Computed values

PBE+D3(BJ) run on Tl2Ga2SSe3 (P3m1) finished: K0 = 28 GPa
HSE06 hybrid DFT run on PtSnS4, ultrathin sheet, +0.5% biaxial strain in its plane finished: conduction band minimum below the vacuum level = 4.65 eV